DFT results

[BLYP] Sc₃Mn₂IrSnGe₂ (space group Amm2, no. 38) (remark: doubtful: it includes the strain energy of another functional's geometry): energy relative to the composition-weighted average of Sc₃Mn₂IrGe₃ and Sc₃Mn₂IrSn₃ in their Amm2 forms = 19.68 meV/atom